Relaxed structures from a DFT study of the gas-phase oxidative addition MoI4 + CH4 → MoH(CH3)I4

They can include metastable forms and fragments. Learned potentials proposed many of the starting structures.

A free molecule (1 C, 4 H, 4 I and 1 Mo atoms, singlet), relaxed in ωB97X-D3(BJ):
10
pbc="F F F"
Mo 0.237 0.621 -0.483
C -0.355 -0.844 0.987
H -0.704 -1.805 0.598
H 0.516 -1.004 1.642
H -1.151 -0.357 1.571
H -0.967 -0.365 -0.918
I 2.507 1.286 -1.524
I 0.729 -1.618 -1.877
I 0.677 2.032 1.642
I -1.489 2.054 -1.637
